Compound, Symmetry, Case, experiment, Method, Remark, Result
orthorhombic InGa₃Al₂Sb₆, No. 25, -, -, LDA, -, formation energy -0.13 eV per atom
KC2O2, C2/m, -, -, HLE16, -, mean electronic relative permittivity 2.192; long-wavelength refractive index (mean over directions) 1.480
RbNaBr2, R-3m, -, -, LDA, -, hole mass (harmonic mean over directions) 1.018 m_e; shear modulus (Hill average) 10.04 GPa; Young's modulus (Hill average) 26.09 GPa; elastic constant C11 31.58 GPa; elastic constant C12 13.29 GPa
orthorhombic HfTaNbC₂, No. 44, -1% equibiaxial strain in (001), -, LDA, -, density of states within about 0.2 eV of the Fermi level 0.288 states/eV per atom
rhombohedral ordered In₀.₅Al₀.₅Se, No. 160, -, -, LDA, -, formation energy -0.62 eV per atom
rhombohedral ordered Cd₀.₈Hg₀.₂S₀.₂Te₀.₈, No. 160, -, -, r²SCAN+SOC, -, volume 33.1 Å³ per atom
tetragonal AuInSn, No. 129, -, -, PBEsol, -, volume 22.5 Å³ per atom
Na2PdO2, R-3m, -, -, SevenNet-0 (machine-learned potential), doubtful: it relaxed to a cell whose proportions differ from the given one's by over 8%, lowest optical phonon at the zone centre (negative if imaginary) -175.4 cm⁻¹
rhombohedral Al₂B₅N₆P, No. 160, -1.5% equibiaxial strain in (0001), -, PET-OMat-S (machine-learned potential), -, lowest optical phonon at the zone centre (negative if imaginary) 109.9 cm⁻¹
trigonal ordered Ba₀.₅Ca₀.₅ZnSn, No. 164, -, -, vdW-DF3-opt2, -, volume 26.9 Å³ per atom
triclinic CaZn₂Al₂Se₆, No. 1, -, -, PET-OMAD-S (machine-learned potential), -, volume 25.7 Å³ per atom
orthorhombic V₅Ga, No. 65, -, -, PBEsol, -, volume 13.1 Å³ per atom
tetragonal Mg₂ZnO₃, No. 129, uniaxial strain ∥ [100]: -1.5%, -, r2SCAN, -, lattice constant c 12.75 Å; density 4.794 g/cm³; mean distance to the nearest neighbour 2.096 Å; shortest distance from Mg to its first shell of neighbours 2.093 Å; longest distance from Mg to its first shell of neighbours 2.118 Å; mean transverse strain 0.339 %
NiCu4In, P6/mmm, -, -, HSE06, -, volume 13.3 Å³ per atom
2H-MoTe₂, No. 194, uniaxial strain ∥ [112̄0]: +0.5%, -, rev-vdW-DF2, -, "energy relative to the unstrained cell 0.202 meV/atom; uniaxial stress, positive in tension 0.549 GPa"
triclinic LuO₂, No. 2, -, -, HSE06, -, volume 12.8 Å³ per atom
B20 PdAl, -, +1% equibiaxial strain in (001), "unstrained PdAl (rhombohedral, R-3): density 7.75 g/cm³ (298 K, X-ray density, X-ray diffraction)", r2SCAN, -, density 7.610 g/cm³; mean distance to the nearest neighbour 2.564 Å; shortest distance from Al to its first shell of neighbours 2.564 Å; longest distance from Al to its first shell of neighbours 2.674 Å; strain normal to the (001) plane -0.839 %
orthorhombic ordered Nb₀.₅Ta₀.₅Al, No. 65, -, -, HSE06, without LO-TO splitting, highest zone-center phonon frequency 335 cm⁻¹
tetragonal Zr₄PdHg, No. 123, -, -, HSE06, -, volume 21.2 Å³ per atom
ScW2B6, P6/mmm, -, -, WC, doubtful, density of states within about 0.2 eV of the Fermi level 0.369 states/eV per atom
CoPt2Cu, Pmmm, -, -, SevenNet-0 (machine-learned potential), -, shear modulus (Hill average) 56.24 GPa; Young's modulus (Hill average) 154.0 GPa; Poisson's ratio (Hill average) 0.369; longitudinal speed of sound in a polycrystal 4.211 km/s; transverse speed of sound in a polycrystal 1.916 km/s; elastic Debye temperature 267.5 K
hexagonal W₂N₃, No. 194, -, -, rVV10, -, volume 11.5 Å³ per atom
trigonal BaSr₂O₃, No. 164, -, -, HSE06, -, computed smallest direct gap 4.153 eV
hexagonal ZrAuAl, No. 187, -, -, r2SCAN, doubtful: the cell's symmetry or starting geometry may have kept it from a lower structure, lattice constant a 4.420 Å; lattice constant c 6.554 Å